Formula; Space group; Case; Functional; Remark; Isotropic part of the ²⁹Si hyperfine tensor [MHz]; Axial spin-dipolar term b of the ²⁹Si A-tensor (A∥ = a_iso + 2b) [MHz]
diamond cubic silicon; Fd-3m; substitutional boron paired with an interstitial manganese atom, charge +1, spin 5/2, about C3v symmetry, nucleus: Si with 1 B at 2.09 Å and 3 Si at 2.39 Å, 4.3 Å from the atom with the most spin; DD-PBE0 on HSE06 geometries; the isotropic part lacks core polarization; -6.63; -0.65
4H-silicon carbide; P63mc; chlorine substituting for carbon, 4H polytype, charge 0, spin 1/2, on the hexagonal site of C, about Cs symmetry, nucleus: Si with 4 C at 1.88 to 1.91 Å and 1 Si at 2.64 Å, 2.64 Å from the atom with the most spin, mean of 2 alike; r2SCAN on HSE06 geometries; the isotropic part lacks core polarization; -19.2; -1.04